When AlIn₃P₂As₂ [R3m, no. 160] is calculated with RS-DDH, the calculated smallest direct gap is 1.067 eV.

When CaMgAsH [P4/nmm] is calculated with LDA+SOC, the calculated smallest direct gap is 1.217 eV.

We ran r2SCANh on Y₂GaScN₄ [Cmmm, no. 65] and found that its calculated smallest direct gap is 1.698 eV.

We ran HSE06 on Mg4ZnCdSe6 [C2/m] and found that its calculated smallest direct gap is 1.682 eV, its reciprocal of the direction-averaged inverse hole effective mass is 0.694 m_0, its modulus of rigidity (Hill average) is 36.95 GPa, its Young's modulus (Voigt–Reuss–Hill average) is 93.88 GPa, its Voigt-Reuss-Hill Poisson ratio ν_VRH is 0.270 and its polycrystalline longitudinal sound velocity is 4.836 km/s.